First-principles data

rVV10 gives trigonal WTiS2Te2 (P3m1) a Fermi-level density of states of 0.466 states/eV per atom.